Formula & Theory & Remark & Result \\
\hline
*CH$_2$CH$_2$I → *CH$_2$ICH + *H over Mo(110) & harmonic transition-state theory on optB88-vdW//rev-vdW-DF2 & the same calculation in rev-vdW-DF2 missed its lab check on barriers; a reactant or product has no intact minimum & log10 k$_f$(200 °C) in s⁻¹ 8.8; log10 k$_f$(300 °C) in s⁻¹ 9.6; log10 k$_f$(400 °C) in s⁻¹ 10.2 \\
*COOH → *COH + *O over Ru(10-15) & harmonic transition-state theory on rev-vdW-DF2 & this method missed its lab check on barriers & log10 k$_f$(200 °C) in s⁻¹ 2.8; log10 k$_f$(300 °C) in s⁻¹ 4.4; log10 k$_f$(400 °C) in s⁻¹ 5.6; log10 of the backward rate constant in site⁻¹ s⁻¹ at 300 °C and unit coverages -1.4 \\